{"compound": "Y5LiSe8", "space_group": "F-43m", "method": "HSE", "calculated band gap [eV]": 2.78}